Calculations on an N dangling bond (backed by two Si) with S in place of the N near the interface of SiO2 on Si3N4 (in the amorphous Si3N4, 4.4 Å away from interface 1) with DFT (r2SCAN) (remark: one site in one model; not checked against measurements) yield a passivation reaction energy (negative if exothermic) exchanging atoms with orthorhombic S8 and N2 molecules (Fermi level at mid-gap of amorphous Si3N4) of -0.31 eV.